According to HSE06 hybrid DFT, In3AsS3 (Cm) (-2.25% (010) biaxial strain, out-of-plane dimension fixed) has a mean nearest-neighbour (NN) spacing of 2.456 Å, a min. As–1NN distance of 2.567 Å and a longest As bond length in the first coordination shell of 2.600 Å.
According to PET-OMat-S (machine-learned potential), InSc4N5 (R-3m) has a frequency of the lowest Γ-point optical mode (negative values denote imaginary frequencies) of 94.43 cm^-1.
According to r2SCAN meta-GGA, PdCo2AsTe (P21/m) has a D(E) averaged from about 0.2 eV below to about 0.2 eV above E_F of 0.450 states/eV per atom.
At the PET-OMat-S (machine-learned potential) level, AlGa2 (I4/mmm) (at the lattice parameters of InGa2) shows a stiffness matrix element C11 of 30.86 GPa, a stiffness matrix element C12 of 27.13 GPa, a stiffness matrix element C13 of 13.73 GPa, a stiffness matrix element C33 of 27.05 GPa and a stiffness matrix element C44 of -63.28 GPa.